Crystal  Symmetry  System  Functional  Remark  Electron band mass [m_0]
orthorhombic KLaO$_{6}$Zr$_{2}$  Amm2, orthorhombic  -  GGA-PBE  doubtful  0.82
SrSc2B2O7  R32  on the lattice of BaSc2B2O7  r²SCAN  -  0.62
monoclinic GeS$_{6}$SiSn  P2, monoclinic  -  GGA-PBE  -  0.21
GaIn2BN4  Cm  -  rSCAN  -  0.12
cubic Na$_{2}$MoO$_{4}$ (disodium molybdate)  Fd$\bar{3}$m, cubic  uniaxial strain ε = +1% along [001]  LAK  doubtful  4.81
tetragonal BeSe (beryllium selenide)  P4$_{2}$/mnm, tetragonal  -  GLLB-SC  -  0.47
HAlO2  Cmc21  +0.8% biaxial strain in the (010) plane  PBE+D3(BJ)  -  0.42
monoclinic C$_{8}$Si$_{7}$Zr  Pm, monoclinic  -  r²SCAN  doubtful  0.51